formula; case; theory; remark; net growth per cycle (GPC) of Rh at 300 °C [atoms/nm²]
[RhCl(CO)₂]2 + O₃ thermal ALD of Rh on an Rh(111) substrate; doses: 10 Pa for 2 s then 100 Pa for 10 s, with 5 s purges; a mean-field microkinetic model on rev-vdW-DF2 (worse than guessing on published processes); "this model missed its lab check; the model has no sink for the precursor's carbon, so any that stays limits growth; no growth of Rh, with solid RhO2 favoured; that may be false, as this functional puts deposition too far uphill; a gap in growth may be false, as a full layer can jam in the model"; 0.00